Calculated properties

| crystal | symmetry | functional | remark | ΔHf [eV/atom] |
|---|---|---|---|---|
| AgGeSiP3 | Cm | PBEsol+D3(BJ) | doubtful: it includes the strain energy of another functional's geometry | 0.0 |